r²SCAN predicts that the (100) face of rocksalt MgSe (top layer MgSe, then MgSe) has an E_surf of 0.40 J m-2. r²SCAN predicts that the (10-10) face of hexagonal La3CoGaS7 [P63, no. 173] (top layer S, then S and La) has an E_surf of 0.79 J m-2. r2SCAN+rVV10 gives the (111) surface of Ba2SrSnSe4 [P2/m] (ending in Ba2SrSnSe4 over Ba2SrSnSe4) an E_surf of 0.39 J m-2. r²SCAN gives the (010) face of monoclinic K(H2SO4)(HSO4) [P21/c, no. 14] (top layer 2 O, then half a plane of K and S) an E_surf of 0.21 J m-2. r²SCAN gives the (100) face of tetragonal TaW [P4/nmm, no. 129] (top layer half a plane of TaW, then TaW) an E_surf of 3.66 J m-2. r²SCAN gives the (100) face of double perovskite NaBa2ReO6 (top layer half a plane of Ba, then O) an E_surf of 0.94 J m-2. r2SCAN+U gives the (01-12) face of rhombohedral ZnWF6 [R-3, no. 148] (top layer half a plane of F, then 2 F and ZnW) an E_surf of 0.33 J m-2. r2SCAN+rVV10 predicts that the (011) face of monoclinic C7H3AgN2O6 [P21/c, no. 14] (top layer O (out of CO2), then O (out of C3O2), N, O, CH, H, CON, C, H, C3O (out of C3O2), CO (out of CO2) and CNH) has an E_surf of 0.21 J m-2. r²SCAN gives the (001) surface of Sr2P2O7 [Pnma] (ending in O (out of 3 O) over P, O, 2 O (out of 3 O) and Sr) an E_surf of 1.09 J m-2. r²SCAN predicts that the (10-10) face of hexagonal Ba3Al5 [P63/mmc, no. 194] (top layer half a plane of Ba, then 2 Al) has an E_surf of 0.66 J m-2. r2SCAN+rVV10 gives the (20-1) face of monoclinic Mn2NbSe6 [C2/m, no. 12] (top layer 2 Se, then Se) an E_surf of 0.19 J m-2. r²SCAN predicts that the (20-1) face of monoclinic Gd2CoGe2 [C2/m, no. 12] (top layer Gd, then GdGe) has an E_surf of 0.92 J m-2. r²SCAN gives the (01-12) surface of NaSr3SbO6 [R-3c] (ending in half a plane of NaSr over O) an E_surf of 1.16 J m-2. r²SCAN gives the (001) face of orthorhombic BaCaSn [Pnma, no. 62] (top layer Ba, then Sn) an E_surf of 0.60 J m-2. r2SCAN+rVV10 gives the (103) face of orthorhombic La3InTe2 [Immm, no. 71] (top layer La3InTe2, then La3InTe2) an E_surf of 0.69 J m-2. r²SCAN predicts that the (100) face of tetragonal Zr4GaSi [I422, no. 97] (top layer half a plane of GaSi, then 2 Zr) has an E_surf of 2.30 J m-2.